## tetragonal YRh₂Ga₂ (space group P4/nmm), (100)-oriented surface, 6.3 Å film
DFT-PBEsol results
specific surface energy: 1.59 J m⁻²